First-principles data

Ru(tmm)(CO)2 adsorbed on Ru(0001), tmm: trimethylenemethane / optB88-vdW//rev-vdW-DF2 (remark: the same calculation in rev-vdW-DF2 missed its lab check) / formation energy (against Ru(s), CH4(g), H2O(g) and H2(g)) 5.22 eV
Ir(111) surface carrying 7.9 adsorbed iodine atoms per nm², with no termination before adsorption, reaction HI(g) → I(surface) + 1/2 H2(g), surface area of 0.76 nm² per cell / r2SCAN+rVV10 (remark: this method missed its lab check) / mean reaction energy (from zero up to this coverage) -1.45 eV